We ran r2SCAN ΔSCF on r2SCAN+rVV10 geometries on a Cl atom (in CH3Cl3W; bonded to W; accepting an H bond from O; one of 3 alike) of the adsorbed product of the step O-WCl4* + AlMe3 → O-WMeCl3* + AlMe2Cl (earlier: WCl5 binds at O-H and loses Cl as HCl) on α-cristobalite SiO2(101) with 4.9 single silanols per nm² (coverage 0.61 per nm²) (remark: its lab check passed, but had no case like this; the product may have lower forms) and found that its E_B(Cl 2p3/2) (adsorbate-free surface E_vac = 0, calibrated to one experimental line) is 204.45 eV.
We ran r2SCAN ΔSCF on r2SCAN+rVV10 geometries on a Cl atom (bonded to 2 Zn of the surface) of the adsorbed product of the step SiCl3* → SiCl2* + Cl* (earlier: Si2Cl6 dissociates at its bond to SiCl3; SiCl3 = trichlorosilyl) on ZnO(10-10) (wurtzite, clean surface) (coverage 0.75 × 10¹⁴ cm⁻²) (remark: its lab check passed, but had no case like this; the product may have lower forms) and found that its E_B(Cl 2p3/2) (adsorbate-free surface E_vac = 0, calibrated to one experimental line) is 203.41 eV.
When a Cl atom (bonded to 3 W of the surface) of the adsorbed product of the step TiCl4 → TiCl3* + Cl* on W(110)-(2×1)-O (θ = 1/2, 3-fold hollow sites) (coverage 0.88 × 10¹⁴ cm⁻²) is calculated with RPBE ΔSCF on r2SCAN+rVV10 geometries (remark: its lab check passed, but had no case like this; the product may have lower forms), the BE(Cl 2p3/2) relative to the Fermi edge with single-line experimental calibration is 199.11 eV.
We ran RPBE ΔSCF on r2SCAN+rVV10 geometries on a Cl atom (bonded to Hf, and to Mo of the surface) of intact adsorbed HfCp2Cl2 on Mo(110)-(2×1)-O (θ = 1/2, 3-fold hollow sites) (coverage 0.89 × 10¹⁴ cm⁻²) (remark: its lab check passed, but had no case like this) and found that its BE(Cl 2p3/2) relative to the Fermi edge with single-line experimental calibration is 198.82 eV.
When a Cl atom (bonded to La of the surface; accepting 4 H bonds from O; one of 2 alike) of reacted SiH2Cl2 (split into SiH2 (on O) and 2 × Cl (on La)) on hydroxylated hexagonal La2O3(0001), with 10.0 OH per nm² (coverage 0.83 per nm²) is calculated with PBEsol ΔSCF on r2SCAN+rVV10 geometries (remark: its lab check passed, but had no case like this; one of several forms of this termination; the surface is metastable, as it has a lower form; other products may be lower; a little less sure, as it converged slowly), the E_B(Cl 2p3/2) (adsorbate-free surface E_vac = 0, calibrated to one experimental line) is 201.93 eV.
We ran r2SCAN ΔSCF on r2SCAN+rVV10 geometries on a Cl atom (bonded to Cl, and to Ga of the surface) of intact adsorbed Cl2 on clean (110) surface of GaAs (coverage 0.74 × 10¹⁴ cm⁻²) (remark: its lab check passed, but had no case like this; at best metastable, as a reacted form is lower; less sure, as electrons probably drifted into a level that the hole pulls down) and found that its E_B(Cl 2p3/2) (adsorbate-free surface E_vac = 0, calibrated to one experimental line) is 203.85 eV.
We ran r2SCAN ΔSCF on r2SCAN+rVV10 geometries on a Cl atom (bonded to Hf, and to Ta of the surface) of intact adsorbed HfCl4 on amorphous Ta2O5 with 4.7 OH per nm² (coverage 0.79 per nm²) (remark: its lab check passed, but had no case like this; one small patch, and a learned potential made the glass; the surface is metastable, as it has a lower form) and found that its E_B(Cl 2p3/2) (adsorbate-free surface E_vac = 0, calibrated to one experimental line) is 203.32 eV.
When a Cl atom (in Cl5Si2; bonded to Si, and to Al of the surface) of reacted Si2Cl6 (split into Cl5Si2 (on Al) and Cl (on Al)) on clean Al(111) surface (coverage 0.91 × 10¹⁴ cm⁻²) is calculated with PBEsol ΔSCF on r2SCAN+rVV10 geometries (remark: its lab check passed, but had no case like this; other products may be lower), the BE(Cl 2p3/2) relative to the Fermi edge with single-line experimental calibration is 199.41 eV.
When a Cl atom (in Cl3Hf; bonded to Hf; Cl-Hf 2.35 Å) of reacted HfCl4 (split into Cl3Hf (on Hf and O) and Cl (on Hf)) on bare a-HfO2 surface (coverage 0.84 × 10¹⁴ cm⁻²) is calculated with r2SCAN ΔSCF on r2SCAN+rVV10 geometries (remark: its lab check passed, but had no case like this; one small patch, and a learned potential made the glass; other products may be lower), the E_B(Cl 2p3/2) (adsorbate-free surface E_vac = 0, calibrated to one experimental line) is 203.75 eV.
We ran HSE06 ΔSCF on an added Cl atom (bonded to 1 Si at 2.04 Å; 1.3 Å into the amorphous SiO2 from the Si/SiO2 interface at the channel's lower face) at a Si dangling bond (backed by two Si and one O) with added Cl (charge 0; 0.4 Å into the amorphous SiO2 from the Si/SiO2 interface at the channel's lower face) in a stack of lanthanum-doped HfO2/SiO2 on (001) silicon (remark: atoms' shifts narrowly missed their lab check; one small model of the interface) and found that its Cl 2p3/2 BE (vs. Si VBM, calibrated to one measured peak) is 198.56 eV.
When a Cl atom (in Cl2P; bonded to P, and to Ti of the surface; one of 2 alike) of reacted PCl3 (split into Cl2P (on Ti) and Cl (on Ti)) on clean (100) surface of TiN (coverage 0.86 × 10¹⁴ cm⁻²) is calculated with PBEsol ΔSCF on r2SCAN+rVV10 geometries (remark: its lab check passed, but had no case like this; other products may be lower), the BE(Cl 2p3/2) relative to the Fermi edge with single-line experimental calibration is 199.50 eV.
When a Cl atom (in Cl5W; bonded to W, and to Al of the surface; Cl-W 2.53 Å, Cl-surface Al 2.29 Å) of reacted WCl6 (split into Cl5OW (with O from the slab, on Al) and Cl (on Al)) on clean α-Al2O3(0001) (coverage 0.73 × 10¹⁴ cm⁻²) is calculated with r2SCAN ΔSCF on r2SCAN+rVV10 geometries (remark: its lab check passed, but had no case like this; other products may be lower), the E_B(Cl 2p3/2) (adsorbate-free surface E_vac = 0, calibrated to one experimental line) is 204.81 eV.
When a Cl atom (bonded to Mo, and to Ta of the surface; Cl-Mo 2.56 Å, Cl-surface Ta 2.46 Å; one of 2 alike) of intact adsorbed MoOCl4 on clean cubic TaN(100) in a distorted geometry (coverage 0.65 × 10¹⁴ cm⁻²) is calculated with RPBE ΔSCF on r2SCAN+rVV10 geometries (remark: its lab check passed, but had no case like this; the thin slab distorts; the surface is metastable, as it has a lower form; partly dissociated, with a bond stretched by over 18%; the slab is probably too thin, so it may be 0.4 eV off; at best metastable, as a reacted form is lower), the BE(Cl 2p3/2) relative to the Fermi edge with single-line experimental calibration is 198.93 eV.